Computed values

Q: What does HSE06 hybrid DFT give for Zn₂CdSTe₂ [I-4m2]?
A: The lowest zone-center optical phonon frequency (negative if imaginary) is 41.49 cm⁻¹.

Task: estimate the r2SCAN meta-GGA result for PdLiCsF₆ [P312].
Answer: lowest zone-center optical phonon frequency (negative if imaginary) 48.16 cm⁻¹, average high-frequency dielectric constant 2.298, directionally averaged long-wavelength refractive index 1.516 and linear birefringence (e-ray index minus o-ray index) -0.022

Task: estimate the PET-OMat-S (machine-learned potential) result for HgMgCd₄Se₅Te [Cm].
Answer: lowest zone-center optical phonon frequency (negative if imaginary) 24.44 cm⁻¹

Task: estimate the DFT (PBEsol) result for ordered Mg₀.₆Hg₀.₄O [I4/mmm].
Answer: lowest zone-center optical phonon frequency (negative if imaginary) 30.08 cm⁻¹

Task: estimate the DFT (PBEsol) result for In₄CuAg [P4/mmm].
Answer: lowest zone-center optical phonon frequency (negative if imaginary) 69.51 cm⁻¹

Task: estimate the DFT (PBEsol) result for SnMgSiO₅ [Cc].
Answer: lowest zone-center optical phonon frequency (negative if imaginary) 92.29 cm⁻¹, average high-frequency dielectric constant 3.322 and directionally averaged long-wavelength refractive index 1.823

Q: What does DFT (PBEsol) give for Cs4RbCuO2Se [P4/mmm]?
A: The lowest zone-center optical phonon frequency (negative if imaginary) is 16.18 cm⁻¹.

Task: estimate the HSE06 hybrid DFT result for NbScO₄ [Cmc2₁].
Answer: lowest zone-center optical phonon frequency (negative if imaginary) 56.70 cm⁻¹

Q: What does MACE-MPA-0 (machine-learned potential) give for Co₃ScB [Pm-3m]?
A: The lowest zone-center optical phonon frequency (negative if imaginary) is 123.6 cm⁻¹.

Task: estimate the DFT (PBEsol) result for ordered RhGa₀.₂₅Al₀.₇₅ [P4/mmm].
Answer: lowest zone-center optical phonon frequency (negative if imaginary) 130.1 cm⁻¹

Task: estimate the PET-OMAD-S (machine-learned potential) result for InLuSe₂ [R3m].
Answer: lowest zone-center optical phonon frequency (negative if imaginary) 52.05 cm⁻¹

Q: What does DFT (PBEsol) give for Nb6IrAl [Pm-3]?
A: The lowest zone-center optical phonon frequency (negative if imaginary) is 123.8 cm⁻¹, the λe-ph is 0.677 and the electronic MFP λe (T = 300 K) is 2.482 nm.